Calculated properties

Within DFT-r2SCAN, Ba2SrPbHf4O12 in #139 is found to have an alloy formation enthalpy from the P4/mmm parent compounds BaSrHf2O6 and BaPbHf2O6 of -0.228 meV/atom.